r²SCAN+U gives orthorhombic Mo₃Cr₂O₁₂ (Pbcn, #60) a largest site-resolved magnetic moment of 2.36 Bohr magnetons, a magnetization of 0.00 T and an energetic preference for ferromagnetism over the lowest-lying alternative ordering of -9 meV per magnetic atom. an optimally tuned hybrid with spin-orbit coupling gives Ba₄Sb₂O (I4mm, #107) a computed band gap of 1.24 eV. optB86b-vdW predicts that Nb₃Si₂Se₆F₆ (P321, #150) has a V/N of 20.6 Å³/atom. HSE06 predicts that V₃Ba₆SbO₁₆ (R3m, #160) has a computed band gap of 5.42 eV. r2SCAN gives Cu₃La₄Ge₂O₆ (C2/m, #12) a computed band gap of 0.00 eV. HSE06 gives Rb2W2O7 (P-1) a computed band gap of 5.43 eV. r2SCAN gives Pt₄CsGe₃ (Cmcm, #63) a total magnetic moment per atom of 0.00 Bohr magnetons per atom. HSE06 gives BaMg2CdGa2Ge2O10F2 (C2) a computed direct band gap of 4.78 eV, a theoretical density of 4.75 g cm⁻³ and a formation energy with respect to competing phases of -11 meV atom⁻¹.